| Formula | Space group | Method | L* | CIELAB a* (+ red, − green) | CIELAB yellow-blue coordinate b* | C* value in CIELAB color space |
|---|---|---|---|---|---|---|
| Hf$_2$Si | P$\bar{6}$2m | DFT-r2SCAN | 81 | -5 | 13 | 14 |
| LiBiSn$_2$Se$_4$ | P2/m | r²SCAN+rVV10 | 79 | 3 | 4 | 5 |
| PtAu$_2$Zn$_3$ | C2/c | DFT-r2SCAN | 83 | -3 | 11 | 11 |
| Pd$_5$Sb | Cmmm | DFT-r2SCAN | 82 | 1 | 2 | 2 |
| ErCoGa | Pnma | DFT-r2SCAN | 76 | -1 | 2 | 2 |
| GeNb$_2$Se$_6$ | C2/m | r²SCAN+rVV10 | 67 | 0.00 | -2 | 2 |
| Zr$_7$Ir$_2$Te$_2$ | Imm2 | DFT-r2SCAN | 76 | 0.00 | 3 | 3 |
| W2Co3P | P63/mmc | DFT-r2SCAN | 79 | -2 | 2 | 3 |